Simulation summary

compound & system & functional & remark & result \\
\hline
Ru(0001)-(2×2)-O surface (0.25 ML, hcp sites) & reaction Ti(NMe2)4 → Ti(NMe2)3* + NMe2* (dissociative adsorption), 1.01 nm² surface cell & RPBE//r2SCAN+rVV10 & not checked against measurements & E_rxn at the most stable site found (product vs. separated reactants) 0.59 eV \\
the reaction Co(iPr-dad)* → Co* + iPr-dad* on Al/Co-terminated CoAl(110) & iPr-dad: 1,4-diisopropyl-1,4-diazabutadiene & r2SCAN+rVV10//rev-vdW-DF2 & this method puts whole depositions too far uphill; the energy of spin polarization is rev-vdW-DF2's; the program warned about an electronic state; the slab's lower magnetic state isn't used & ΔE_rxn (species adsorbed separately) -0.17 eV \\
reaction SiBr3* → SiBr2* + Br* on Si-terminated ZrSi2(021) (axes c < a < b) & - & r2SCAN+rVV10//rev-vdW-DF2 & not checked against measurements & ΔE_rxn (species adsorbed separately) -0.89 eV \\
CHOH(ads) → CH(ads) + OH(ads) on W(110) & - & rev-vdW-DF2 & not checked against measurements & ΔE_rxn (species adsorbed separately) -2.23 eV \\